Crystal & Symmetry & Case & Theory & Remark & Result \\
\hline
AuAg & Pmma, no. 51 & (001) slab, 20.0 Å thick film & r²SCAN+rVV10+SOC & - & electronic DOS in a window of about ±0.2 eV centered on the Fermi energy 0.271 states/eV per atom \\
OsTlOCl$_{4}$ & C2/m, no. 12 & 2D sheet, 1L & DFT (LDA) & doubtful & electronic DOS in a window of about ±0.2 eV centered on the Fermi energy 0.433 states/eV per atom \\
La$_{4}$YSe$_{5}$ & I4/mmm, no. 139 & (110) slab, 11.9 Å thick film & DFT-HSE06 & - & electronic DOS in a window of about ±0.2 eV centered on the Fermi energy 0.515 states/eV per atom \\
LaIrAs$_{2}$ & R$\bar{3}$m, no. 166 & (11$\bar{2}$0) slab, 8.1 Å thick film & DFT-r2SCAN & doubtful & electronic DOS in a window of about ±0.2 eV centered on the Fermi energy 0.369 states/eV per atom \\
Ru$_{3}$Rh$_{2}$CoAl$_{6}$ & Immm, no. 71 & (001) slab, 18.8 Å thick film & HSE03 & - & electronic DOS in a window of about ±0.2 eV centered on the Fermi energy 0.250 states/eV per atom \\
AgZn4 & Immm & (001) surface, 13.6 Å film & MGGAC & - & electronic DOS in a window of about ±0.2 eV centered on the Fermi energy 0.286 states/eV per atom \\
Ti$_{2}$Ni$_{2}$Al & P4/mbm, no. 127 & - & vdW-DF-cx & - & electronic DOS in a window of about ±0.2 eV centered on the Fermi energy 0.641 states/eV per atom \\
HfZrAuAg & P4mm & (110) surface, 7.3 Å film & DFT-HSE06 & - & electronic DOS in a window of about ±0.2 eV centered on the Fermi energy 0.592 states/eV per atom \\
VSn$_{2}$S$_{6}$ & R$\bar{3}$, no. 148 & 2D sheet, 1L & BEEF-vdW & - & electronic DOS in a window of about ±0.2 eV centered on the Fermi energy 0.360 states/eV per atom \\
BaIr$_{2}$In$_{5}$ & Immm, no. 71 & (100) slab, 10.9 Å thick film & DFT (LDA) & - & electronic DOS in a window of about ±0.2 eV centered on the Fermi energy 0.539 states/eV per atom \\
Ti$_{4}$AuC$_{2}$Sb & P$\bar{6}$m2, no. 187 & - & DFT-r2SCAN & - & electronic DOS in a window of about ±0.2 eV centered on the Fermi energy 0.578 states/eV per atom \\
TiVGe & I4/mmm, no. 139 & (001) slab, 6.9 Å thick film & DFT (LDA) & - & electronic DOS in a window of about ±0.2 eV centered on the Fermi energy 0.860 states/eV per atom \\
Fe2Ge & I4/mmm & (110) surface, 10.8 Å film & DFT-HSE06 & - & electronic DOS in a window of about ±0.2 eV centered on the Fermi energy 0.285 states/eV per atom; spin polarisation in the vicinity of the Fermi level 1.75 %; highest spin magnetic moment among all atomic sites 3.159 μ_B \\
Fr$_{3}$Bi & Fm$\bar{3}$m, no. 225 & (110) slab, 6.6 Å thick film & r²SCAN+SOC & doubtful & electronic DOS in a window of about ±0.2 eV centered on the Fermi energy 0.569 states/eV per atom \\
MnSbTe & P3m1 & sheet, 1 layer & rVV10 & - & electronic DOS in a window of about ±0.2 eV centered on the Fermi energy 0.531 states/eV per atom; spin polarisation in the vicinity of the Fermi level -7.82 %; highest spin magnetic moment among all atomic sites 2.948 μ_B \\
Hf2ZnIn & - & (110) film, about 8 Å thick, with Mg for the outermost In & HISS+SOC & - & electronic DOS in a window of about ±0.2 eV centered on the Fermi energy 0.653 states/eV per atom \\
Sc$_{2}$Cu$_{2}$Sn & P4/mbm, no. 127 & (100) slab, 3.5 Å thick film & DFT-PBEsol & - & electronic DOS in a window of about ±0.2 eV centered on the Fermi energy 0.998 states/eV per atom \\
Pt$_{4}$Ni$_{5}$ & - & (100) thin film, slab thickness ca. 8 Å, Miller indices {110} referred to the underlying cubic lattice & DFT-HSE06 & doubtful: the cells may be in different spin or electronic states, so their differences needn't come from the stated change & electronic DOS in a window of about ±0.2 eV centered on the Fermi energy 0.213 states/eV per atom; spin polarisation in the vicinity of the Fermi level 2.56 %; highest spin magnetic moment among all atomic sites 1.359 μ_B \\
ThNiAl & P$\bar{6}$2m, no. 189 & - & DFT-r2SCAN & - & electronic DOS in a window of about ±0.2 eV centered on the Fermi energy 0.396 states/eV per atom \\
Ca$_{2}$Zn$_{3}$In & Cm, no. 8 & (010) slab, 6.8 Å thick film & DFT-HSE06 & - & electronic DOS in a window of about ±0.2 eV centered on the Fermi energy 0.387 states/eV per atom \\
Rh3Ga & Pm-3m & - & BEEF-vdW & - & electronic DOS in a window of about ±0.2 eV centered on the Fermi energy 1.132 states/eV per atom; Fermi-surface average of v$_{F}$ 2.896 10⁵ m/s \\
VFe2Pd6 & Fmmm & (010) surface, 11.2 Å film & MS0 & doubtful & electronic DOS in a window of about ±0.2 eV centered on the Fermi energy 0.587 states/eV per atom; spin polarisation in the vicinity of the Fermi level -45.95 %; highest spin magnetic moment among all atomic sites 3.284 μ_B \\
Mg$_{4}$IrRhGe$_{2}$ & P$\bar{6}$m2, no. 187 & - & DFT-r2SCAN & - & electronic DOS in a window of about ±0.2 eV centered on the Fermi energy 0.276 states/eV per atom \\
Sc$_{3}$HfSn$_{2}$C$_{2}$ & P3m1, no. 156 & - & DFT-PBEsol & - & electronic DOS in a window of about ±0.2 eV centered on the Fermi energy 0.342 states/eV per atom; Voigt–Reuss–Hill shear modulus 77.33 GPa; VRH Young's modulus 188.3 GPa; C11 227.3 GPa; C12 62.69 GPa; C13 52.15 GPa \\